DFT results

[r2SCAN] oxygen interstitial (O_i) in low-density amorphous InGaZnO4, density 4.75 g/cc, at a site where it rests at charge 0 as a peroxide ion, with O bonded to Ga at 1.90 Å, In at 2.28 Å, and O bonded to Zn at 2.15 Å, In at 2.25 Å, In at 2.26 Å (remark: a learned potential made the glass; not checked against measurements, and a related check on crystals missed; a single hole may be bound too weakly; one site in one model): acceptor level (0/−) below E_c = 0.80 eV, acceptor level (0/−) above E_v = 0.70 eV